Relaxed structures from a DFT study of CHCHCHCHCHCCHCH adsorbed on Al/Cu-terminated η2-CuAl(001) (axes b < c < a)

They can include metastable forms and reference structures, such as a clean host or a free molecule. Learned potentials proposed many of the starting structures, and made any amorphous part.

A slab (Al60C8Cu55H7), relaxed in rev-vdW-DF2 with the first 80 atoms held:
130
Lattice="11.861 0 0 -5.7262 10.3872 0 0 0 27.5" pbc="T T F"
Al 3.222 1.439 6
Cu 5.719 1.651 6.026
Al -0.295 3.516 6
Cu 2.202 3.728 6.026
Al 8.048 5.594 6
Cu -1.315 5.806 6.026
Al 4.531 7.671 6
Cu 7.028 7.883 6.026
Al 1.013 9.749 6
Cu 3.511 9.961 6.026
Al 8.217 1.863 6.053
Al 4.699 3.94 6.053
Al 1.182 6.018 6.053
Al -2.335 8.095 6.053
Al 6.008 10.173 6.053
Cu 1.074 1.818 7.314
Cu 9.417 3.895 7.314
Cu 5.9 5.973 7.314
Cu 2.382 8.05 7.314
Cu -1.135 10.128 7.314
Cu 10.333 1.429 7.399
Cu 6.815 3.507 7.399
Cu 3.298 5.584 7.399
Cu -0.219 7.662 7.399
Cu -3.737 9.739 7.399
Al 5.745 1.694 8.638
Al 2.228 3.772 8.638
Al -1.29 5.849 8.638
Al 7.054 7.926 8.638
Al 3.536 10.004 8.638
Al 2.954 0.985 8.86
Al -0.563 3.063 8.86
Al 7.78 5.14 8.86
Al 4.263 7.217 8.86
Al 0.745 9.295 8.86
Al 0.163 0.276 9.083
Al 8.507 2.353 9.083
Al 4.989 4.431 9.083
Al 1.472 6.508 9.083
Al -2.046 8.586 9.083
Cu 7.436 0.541 10.321
Cu 3.919 2.618 10.321
Cu 0.401 4.696 10.321
Cu -3.116 6.773 10.321
Cu 5.227 8.851 10.321
Cu 4.834 0.152 10.406
Cu 1.317 2.229 10.406
Cu -2.201 4.307 10.406
Cu 6.143 6.384 10.406
Cu 2.625 8.462 10.406
Al 9.552 0.107 11.668
Cu 0.189 0.319 11.694
Al 2.686 0.531 11.72
Al 6.035 2.185 11.668
Cu 8.532 2.397 11.694
Al -0.832 2.608 11.72
Al 2.517 4.262 11.668
Cu 5.015 4.474 11.694
Al 7.512 4.686 11.72
Al -1 6.34 11.668
Cu 1.497 6.551 11.694
Al 3.995 6.763 11.72
Al -4.518 8.417 11.668
Cu -2.02 8.629 11.694
Al 0.477 8.841 11.72
Cu 7.404 0.486 12.982
Cu 3.886 2.564 12.982
Cu 0.369 4.641 12.982
Cu -3.148 6.718 12.982
Cu 5.195 8.796 12.982
Cu 4.802 0.097 13.067
Cu 1.284 2.175 13.067
Cu -2.233 4.252 13.067
Cu 6.111 6.33 13.067
Cu 2.593 8.407 13.067
Al 0.214 0.362 14.305
Al 8.557 2.44 14.305
Al 5.04 4.517 14.305
Al 1.523 6.595 14.305
Al -1.995 8.672 14.305
Al 5.793 1.767 14.522
Al 2.276 3.771 14.54
Al -1.273 5.949 14.464
Al 7.101 8.011 14.507
Al 3.573 10.069 14.543
Al -0.592 3.061 14.648
Al 3.014 1.002 14.76
Al 7.798 5.197 14.806
Al 4.331 7.295 14.815
Al 0.777 9.335 14.771
Cu 0.607 5.039 15.867
Cu 3.238 5.451 15.895
Cu 10.229 1.28 16.095
Cu 6.733 3.354 16.062
Cu -0.304 7.482 16.07
Cu -3.836 9.602 16.082
Cu 7.692 0.947 16.22
Cu 4.141 3.049 16.167
Cu -2.874 7.172 16.182
Cu 5.468 9.259 16.218
Al 0.604 1.042 17.127
Cu -0.457 3.218 17.084
Al -1.646 9.28 17.128
Al 6.757 7.4 17.199
Cu 3.027 1.185 17.277
Al 5.514 1.291 17.287
Al -1.444 5.475 17.263
Al 1.761 6.882 17.328
Cu 0.826 9.342 17.283
Al 3.261 9.487 17.287
Al 5.283 4.911 17.444
Cu 7.867 5.218 17.368
Cu 4.279 7.251 17.386
Al 8.91 2.911 17.46
Al 2.061 3.672 17.515
C 1.971 5.137 18.959
C 8.285 3.838 19.09
C 4.487 5.636 19.11
H -0.523 3.812 19.213
H 7.265 3.567 19.404
C -0.545 4.903 19.374
C 0.728 5.556 19.489
C 3.164 5.768 19.518
H 5.201 6.098 19.809
C 8.81 4.91 19.861
C -1.751 5.449 19.907
H 0.715 6.48 20.095
H -1.653 6.432 20.383
H 2.974 6.4 20.404
H 8.092 5.451 20.491

A slab (Al60C8Cu55H7), relaxed in rev-vdW-DF2 with the first 80 atoms held:
130
Lattice="11.861 0 0 -5.7262 10.3872 0 0 0 27.5" pbc="T T F"
Al 3.222 1.439 6
Cu 5.719 1.651 6.026
Al -0.295 3.516 6
Cu 2.202 3.728 6.026
Al 8.048 5.594 6
Cu -1.315 5.806 6.026
Al 4.531 7.671 6
Cu 7.028 7.883 6.026
Al 1.013 9.749 6
Cu 3.511 9.961 6.026
Al 8.217 1.863 6.053
Al 4.699 3.94 6.053
Al 1.182 6.018 6.053
Al -2.335 8.095 6.053
Al 6.008 10.173 6.053
Cu 1.074 1.818 7.314
Cu 9.417 3.895 7.314
Cu 5.9 5.973 7.314
Cu 2.382 8.05 7.314
Cu -1.135 10.128 7.314
Cu 10.333 1.429 7.399
Cu 6.815 3.507 7.399
Cu 3.298 5.584 7.399
Cu -0.219 7.662 7.399
Cu -3.737 9.739 7.399
Al 5.745 1.694 8.638
Al 2.228 3.772 8.638
Al -1.29 5.849 8.638
Al 7.054 7.926 8.638
Al 3.536 10.004 8.638
Al 2.954 0.985 8.86
Al -0.563 3.063 8.86
Al 7.78 5.14 8.86
Al 4.263 7.217 8.86
Al 0.745 9.295 8.86
Al 0.163 0.276 9.083
Al 8.507 2.353 9.083
Al 4.989 4.431 9.083
Al 1.472 6.508 9.083
Al -2.046 8.586 9.083
Cu 7.436 0.541 10.321
Cu 3.919 2.618 10.321
Cu 0.401 4.696 10.321
Cu -3.116 6.773 10.321
Cu 5.227 8.851 10.321
Cu 4.834 0.152 10.406
Cu 1.317 2.229 10.406
Cu -2.201 4.307 10.406
Cu 6.143 6.384 10.406
Cu 2.625 8.462 10.406
Al 9.552 0.107 11.668
Cu 0.189 0.319 11.694
Al 2.686 0.531 11.72
Al 6.035 2.185 11.668
Cu 8.532 2.397 11.694
Al -0.832 2.608 11.72
Al 2.517 4.262 11.668
Cu 5.015 4.474 11.694
Al 7.512 4.686 11.72
Al -1 6.34 11.668
Cu 1.497 6.551 11.694
Al 3.995 6.763 11.72
Al -4.518 8.417 11.668
Cu -2.02 8.629 11.694
Al 0.477 8.841 11.72
Cu 7.404 0.486 12.982
Cu 3.886 2.564 12.982
Cu 0.369 4.641 12.982
Cu -3.148 6.718 12.982
Cu 5.195 8.796 12.982
Cu 4.802 0.097 13.067
Cu 1.284 2.175 13.067
Cu -2.233 4.252 13.067
Cu 6.111 6.33 13.067
Cu 2.593 8.407 13.067
Al 0.214 0.362 14.305
Al 8.557 2.44 14.305
Al 5.04 4.517 14.305
Al 1.523 6.595 14.305
Al -1.995 8.672 14.305
Al 2.316 3.84 14.516
Al 7.106 8.011 14.54
Al 5.727 1.773 14.554
Al -1.313 5.876 14.557
Al 0.709 9.322 14.638
Al 2.917 1.025 14.723
Al -0.527 3.075 14.662
Al 3.559 9.906 14.683
Al 7.782 5.191 14.751
Al 4.361 7.22 14.833
Cu 7.632 0.898 15.903
Cu 10.267 1.321 15.925
Cu 0.596 5.013 15.939
Cu -0.278 7.513 15.9
Cu 6.79 3.335 16.079
Cu -3.764 9.549 16.128
Cu 4.211 3.057 16.212
Cu 3.127 5.488 16.184
Cu -2.815 7.183 16.204
Cu 5.443 9.302 16.311
Cu 1.333 9.111 16.978
Al 0.606 0.98 17.087
Cu -0.523 3.194 17.145
Al 5.395 5.186 17.071
Cu 3.177 1.052 17.188
Cu 3.612 7.807 17.174
Al 1.993 3.356 17.261
Cu 7.932 5.233 17.257
Al 6.78 7.503 17.271
Al -1.41 9.187 17.319
Al 5.697 1.321 17.456
Al -1.378 5.553 17.514
Al 8.841 2.802 17.556
Al 1.359 6.706 17.69
Al 3.408 10.287 17.734
C 8.746 1.418 19.052
C -0.102 6.344 19.054
H 0.451 9.005 19.133
C 6.234 1.138 19.362
C -0.567 8.777 19.486
H 9.624 1.562 19.707
H -0.111 5.416 19.651
C -0.826 7.412 19.673
C 7.519 1.183 19.822
C 5.07 0.76 20.171
C -1.192 9.89 20.183
H -1.679 7.156 20.323
H 4.541 1.547 20.724
H -2.123 9.702 20.729
H 7.669 0.973 20.896

A slab (Al60C8Cu55H7), relaxed in rev-vdW-DF2 with the first 80 atoms held:
130
Lattice="11.861 0 0 -5.7262 10.3872 0 0 0 27.5" pbc="T T F"
Al 3.222 1.439 6
Cu 5.719 1.651 6.026
Al -0.295 3.516 6
Cu 2.202 3.728 6.026
Al 8.048 5.594 6
Cu -1.315 5.806 6.026
Al 4.531 7.671 6
Cu 7.028 7.883 6.026
Al 1.013 9.749 6
Cu 3.511 9.961 6.026
Al 8.217 1.863 6.053
Al 4.699 3.94 6.053
Al 1.182 6.018 6.053
Al -2.335 8.095 6.053
Al 6.008 10.173 6.053
Cu 1.074 1.818 7.314
Cu 9.417 3.895 7.314
Cu 5.9 5.973 7.314
Cu 2.382 8.05 7.314
Cu -1.135 10.128 7.314
Cu 10.333 1.429 7.399
Cu 6.815 3.507 7.399
Cu 3.298 5.584 7.399
Cu -0.219 7.662 7.399
Cu -3.737 9.739 7.399
Al 5.745 1.694 8.638
Al 2.228 3.772 8.638
Al -1.29 5.849 8.638
Al 7.054 7.926 8.638
Al 3.536 10.004 8.638
Al 2.954 0.985 8.86
Al -0.563 3.063 8.86
Al 7.78 5.14 8.86
Al 4.263 7.217 8.86
Al 0.745 9.295 8.86
Al 0.163 0.276 9.083
Al 8.507 2.353 9.083
Al 4.989 4.431 9.083
Al 1.472 6.508 9.083
Al -2.046 8.586 9.083
Cu 7.436 0.541 10.321
Cu 3.919 2.618 10.321
Cu 0.401 4.696 10.321
Cu -3.116 6.773 10.321
Cu 5.227 8.851 10.321
Cu 4.834 0.152 10.406
Cu 1.317 2.229 10.406
Cu -2.201 4.307 10.406
Cu 6.143 6.384 10.406
Cu 2.625 8.462 10.406
Al 9.552 0.107 11.668
Cu 0.189 0.319 11.694
Al 2.686 0.531 11.72
Al 6.035 2.185 11.668
Cu 8.532 2.397 11.694
Al -0.832 2.608 11.72
Al 2.517 4.262 11.668
Cu 5.015 4.474 11.694
Al 7.512 4.686 11.72
Al -1 6.34 11.668
Cu 1.497 6.551 11.694
Al 3.995 6.763 11.72
Al -4.518 8.417 11.668
Cu -2.02 8.629 11.694
Al 0.477 8.841 11.72
Cu 7.404 0.486 12.982
Cu 3.886 2.564 12.982
Cu 0.369 4.641 12.982
Cu -3.148 6.718 12.982
Cu 5.195 8.796 12.982
Cu 4.802 0.097 13.067
Cu 1.284 2.175 13.067
Cu -2.233 4.252 13.067
Cu 6.111 6.33 13.067
Cu 2.593 8.407 13.067
Al 0.214 0.362 14.305
Al 8.557 2.44 14.305
Al 5.04 4.517 14.305
Al 1.523 6.595 14.305
Al -1.995 8.672 14.305
Al 2.27 3.838 14.534
Al 7.035 8.009 14.544
Al 3.633 10.075 14.519
Al 5.734 1.723 14.569
Al -1.23 5.798 14.594
Al 7.777 5.175 14.718
Al 4.228 7.252 14.701
Al 0.779 9.319 14.663
Al 2.956 1.021 14.755
Al -0.486 3.073 14.84
Cu 7.63 0.873 15.94
Cu 6.733 3.391 15.943
Cu -2.913 7.117 15.874
Cu -0.29 7.553 15.921
Cu 3.237 5.399 16.087
Cu -3.795 9.552 16.112
Cu 10.12 1.347 16.203
Cu 4.208 2.995 16.188
Cu 5.521 9.313 16.246
Cu 0.62 5.103 16.277
Al 0.541 1.082 17.058
Al 1.896 7.197 17.086
Cu 4.453 7.308 17.147
Cu 0.779 9.417 17.127
Cu -1.254 3.608 17.197
Cu 8.182 5.076 17.194
Al 3.279 9.583 17.243
Cu 3.083 1.064 17.26
Al 1.997 3.356 17.292
Al 5.421 4.972 17.347
Al 6.942 7.494 17.407
Al 5.629 1.345 17.532
Al -1.732 9.027 17.51
Al -1.378 6.041 17.566
Al 8.29 2.628 17.755
C 7.814 6.484 18.937
C -1.765 7.67 19.02
C 6.942 1.904 19.083
H 7.282 0.919 19.449
C 5.784 4.964 19.435
C 7.204 5.319 19.442
C -2.728 6.767 19.48
H 5.148 5.817 19.717
H -0.882 7.731 19.677
C 5.973 2.477 20.015
H 7.842 4.629 20.02
C 5.388 3.718 20.093
H -2.472 6.175 20.376
H 5.547 1.748 20.718
H 4.52 3.794 20.756

A slab (Al60C8Cu55H7), relaxed in rev-vdW-DF2 with the first 80 atoms held:
130
Lattice="11.861 0 0 -5.7262 10.3872 0 0 0 27.5" pbc="T T F"
Al 3.222 1.439 6
Cu 5.719 1.651 6.026
Al -0.295 3.516 6
Cu 2.202 3.728 6.026
Al 8.048 5.594 6
Cu -1.315 5.806 6.026
Al 4.531 7.671 6
Cu 7.028 7.883 6.026
Al 1.013 9.749 6
Cu 3.511 9.961 6.026
Al 8.217 1.863 6.053
Al 4.699 3.94 6.053
Al 1.182 6.018 6.053
Al -2.335 8.095 6.053
Al 6.008 10.173 6.053
Cu 1.074 1.818 7.314
Cu 9.417 3.895 7.314
Cu 5.9 5.973 7.314
Cu 2.382 8.05 7.314
Cu -1.135 10.128 7.314
Cu 10.333 1.429 7.399
Cu 6.815 3.507 7.399
Cu 3.298 5.584 7.399
Cu -0.219 7.662 7.399
Cu -3.737 9.739 7.399
Al 5.745 1.694 8.638
Al 2.228 3.772 8.638
Al -1.29 5.849 8.638
Al 7.054 7.926 8.638
Al 3.536 10.004 8.638
Al 2.954 0.985 8.86
Al -0.563 3.063 8.86
Al 7.78 5.14 8.86
Al 4.263 7.217 8.86
Al 0.745 9.295 8.86
Al 0.163 0.276 9.083
Al 8.507 2.353 9.083
Al 4.989 4.431 9.083
Al 1.472 6.508 9.083
Al -2.046 8.586 9.083
Cu 7.436 0.541 10.321
Cu 3.919 2.618 10.321
Cu 0.401 4.696 10.321
Cu -3.116 6.773 10.321
Cu 5.227 8.851 10.321
Cu 4.834 0.152 10.406
Cu 1.317 2.229 10.406
Cu -2.201 4.307 10.406
Cu 6.143 6.384 10.406
Cu 2.625 8.462 10.406
Al 9.552 0.107 11.668
Cu 0.189 0.319 11.694
Al 2.686 0.531 11.72
Al 6.035 2.185 11.668
Cu 8.532 2.397 11.694
Al -0.832 2.608 11.72
Al 2.517 4.262 11.668
Cu 5.015 4.474 11.694
Al 7.512 4.686 11.72
Al -1 6.34 11.668
Cu 1.497 6.551 11.694
Al 3.995 6.763 11.72
Al -4.518 8.417 11.668
Cu -2.02 8.629 11.694
Al 0.477 8.841 11.72
Cu 7.404 0.486 12.982
Cu 3.886 2.564 12.982
Cu 0.369 4.641 12.982
Cu -3.148 6.718 12.982
Cu 5.195 8.796 12.982
Cu 4.802 0.097 13.067
Cu 1.284 2.175 13.067
Cu -2.233 4.252 13.067
Cu 6.111 6.33 13.067
Cu 2.593 8.407 13.067
Al 0.214 0.362 14.305
Al 8.557 2.44 14.305
Al 5.04 4.517 14.305
Al 1.523 6.595 14.305
Al -1.995 8.672 14.305
Al 5.788 1.767 14.528
Al -1.27 5.914 14.515
Al 7.084 8 14.532
Al 3.574 10.091 14.503
Al 2.252 3.767 14.568
Al -0.565 3.063 14.698
Al 7.777 5.162 14.702
Al 0.778 9.329 14.74
Al 3.011 1.023 14.76
Al 4.306 7.319 14.825
Cu 3.231 5.472 15.885
Cu 0.576 5.07 15.966
Cu -2.863 7.159 16.015
Cu -0.307 7.511 16.037
Cu 10.241 1.264 16.067
Cu 6.714 3.348 16.083
Cu -3.786 9.614 16.053
Cu 7.674 0.927 16.194
Cu 4.143 3.078 16.207
Cu 5.493 9.236 16.216
Al 0.578 0.993 17.139
Al 8.948 3.108 17.096
Al 5.423 1.147 17.225
Cu -0.45 3.21 17.183
Cu 7.828 5.297 17.163
Al 3.233 9.445 17.224
Cu 2.976 1.224 17.268
Cu 0.796 9.314 17.251
Al 5.345 5.024 17.352
Al -1.49 5.554 17.449
Cu 4.388 7.298 17.413
Al 6.974 7.582 17.385
Al 2.029 3.734 17.526
Al 1.801 6.843 17.489
Al -1.804 9.099 17.582
H -0.189 7.097 18.89
C 1.998 5.462 19.01
C 4.508 5.934 18.958
C -0.944 6.409 19.306
C -2.515 8.334 19.274
C 3.327 5.427 19.528
H 5.325 6.052 19.686
C -2.086 7.159 19.826
H -3.328 8.858 19.799
C 0.961 4.884 19.883
C -0.337 5.296 20.019
H 1.283 4.069 20.546
H 3.435 4.975 20.53
H -0.972 4.749 20.726
H -2.62 6.712 20.679

A slab (Al60C8Cu55H7), relaxed in rev-vdW-DF2 with the first 80 atoms held:
130
Lattice="11.861 0 0 -5.7262 10.3872 0 0 0 27.5" pbc="T T F"
Al 3.222 1.439 6
Cu 5.719 1.651 6.026
Al -0.295 3.516 6
Cu 2.202 3.728 6.026
Al 8.048 5.594 6
Cu -1.315 5.806 6.026
Al 4.531 7.671 6
Cu 7.028 7.883 6.026
Al 1.013 9.749 6
Cu 3.511 9.961 6.026
Al 8.217 1.863 6.053
Al 4.699 3.94 6.053
Al 1.182 6.018 6.053
Al -2.335 8.095 6.053
Al 6.008 10.173 6.053
Cu 1.074 1.818 7.314
Cu 9.417 3.895 7.314
Cu 5.9 5.973 7.314
Cu 2.382 8.05 7.314
Cu -1.135 10.128 7.314
Cu 10.333 1.429 7.399
Cu 6.815 3.507 7.399
Cu 3.298 5.584 7.399
Cu -0.219 7.662 7.399
Cu -3.737 9.739 7.399
Al 5.745 1.694 8.638
Al 2.228 3.772 8.638
Al -1.29 5.849 8.638
Al 7.054 7.926 8.638
Al 3.536 10.004 8.638
Al 2.954 0.985 8.86
Al -0.563 3.063 8.86
Al 7.78 5.14 8.86
Al 4.263 7.217 8.86
Al 0.745 9.295 8.86
Al 0.163 0.276 9.083
Al 8.507 2.353 9.083
Al 4.989 4.431 9.083
Al 1.472 6.508 9.083
Al -2.046 8.586 9.083
Cu 7.436 0.541 10.321
Cu 3.919 2.618 10.321
Cu 0.401 4.696 10.321
Cu -3.116 6.773 10.321
Cu 5.227 8.851 10.321
Cu 4.834 0.152 10.406
Cu 1.317 2.229 10.406
Cu -2.201 4.307 10.406
Cu 6.143 6.384 10.406
Cu 2.625 8.462 10.406
Al 9.552 0.107 11.668
Cu 0.189 0.319 11.694
Al 2.686 0.531 11.72
Al 6.035 2.185 11.668
Cu 8.532 2.397 11.694
Al -0.832 2.608 11.72
Al 2.517 4.262 11.668
Cu 5.015 4.474 11.694
Al 7.512 4.686 11.72
Al -1 6.34 11.668
Cu 1.497 6.551 11.694
Al 3.995 6.763 11.72
Al -4.518 8.417 11.668
Cu -2.02 8.629 11.694
Al 0.477 8.841 11.72
Cu 7.404 0.486 12.982
Cu 3.886 2.564 12.982
Cu 0.369 4.641 12.982
Cu -3.148 6.718 12.982
Cu 5.195 8.796 12.982
Cu 4.802 0.097 13.067
Cu 1.284 2.175 13.067
Cu -2.233 4.252 13.067
Cu 6.111 6.33 13.067
Cu 2.593 8.407 13.067
Al 0.214 0.362 14.305
Al 8.557 2.44 14.305
Al 5.04 4.517 14.305
Al 1.523 6.595 14.305
Al -1.995 8.672 14.305
Al 5.788 1.767 14.527
Al -1.245 5.911 14.488
Al 3.586 10.092 14.501
Al 2.253 3.772 14.57
Al 7.041 7.967 14.59
Al -0.563 3.062 14.703
Al 7.781 5.134 14.677
Al 0.779 9.33 14.739
Al 3.018 1.035 14.754
Al 4.295 7.345 14.861
Cu 3.234 5.477 15.895
Cu -2.865 7.122 15.925
Cu 0.577 5.077 15.977
Cu -0.317 7.514 16.031
Cu -3.795 9.637 15.999
Cu 10.241 1.261 16.074
Cu 6.702 3.35 16.083
Cu 7.673 0.92 16.195
Cu 4.138 3.085 16.214
Cu 5.556 9.222 16.319
Al 0.582 1.014 17.137
Al 8.929 3.108 17.089
Cu 7.793 5.314 17.129
Al 5.426 1.153 17.229
Cu -0.47 3.227 17.19
Al 3.247 9.435 17.217
Cu 2.978 1.227 17.264
Cu 0.788 9.312 17.257
Al 5.337 5.022 17.377
Al -1.533 5.541 17.396
Al 2.024 3.74 17.527
Al 1.805 6.878 17.473
Cu 4.459 7.309 17.471
Al -1.846 9.116 17.515
Al 7.281 7.683 17.629
H -0.37 7.174 18.801
C 1.947 5.533 19.019
C 4.482 5.916 18.986
C -2.812 8.265 19.076
C -1.071 6.485 19.299
C 3.274 5.449 19.54
H 5.291 5.991 19.729
C -2.272 7.137 19.72
H -3.501 8.861 19.7
C 0.891 5.015 19.903
C -0.418 5.401 20.022
H 3.36 4.99 20.542
H 1.207 4.223 20.598
H -2.805 6.687 20.573
H -1.034 4.855 20.746
